DFT results

Compound  Space group  Method  Least direct gap by evGW0 [eV]
Tl4KSe2I  I4/mcm  evGW0 from r2SCAN  1.11
OsLaNaH6  F-43m  evGW0 from r2SCAN  4.78
BeGeP2  I-42d  evGW0 from r2SCAN  2.15
SnAg2SrS4  I222  evGW0 from r2SCAN  2.21